| compound | space group | case | theory | remark | net spin magnetic moment per cell [μ_B] | highest spin moment of any atom [μ_B] |
|---|---|---|---|---|---|---|
| strontium chromium fluoride SrCrF$_{5}$ | C2/c, No. 15 | neutral fluorine vacancy (V$_{\mathrm{F}}$) (site 1 of 3), 28-atom cell | r2SCAN | - | 13 | 2.770 |
| Ga$_{7}$AlTe$_{2}$Se$_{6}$ | P3m1, No. 156 | chlorine substitutional on selenium (Cl$_{\mathrm{Se}}$) (site 5 of 6), 1 in 18 | rVV10 | doubtful | 0.208 | 0.015 |
| YTlSSe | P6$_{3}$mc, No. 186 | phosphorus substitutional on selenium (P$_{\mathrm{Se}}$), 1 in 8 | MS1 | doubtful: the moment doesn't fit the electron count, so bands are partly filled on this k-mesh | 0.889 | 0.180 |
| strontium ruthenium thallium oxide Sr$_{2}$RuTlO$_{6}$ | C2/m, No. 12 | barium substitutional on strontium (Ba$_{\mathrm{Sr}}$), 1 in 6 | r2SCAN+rVV10 | not the ground state | 9 | 1.774 |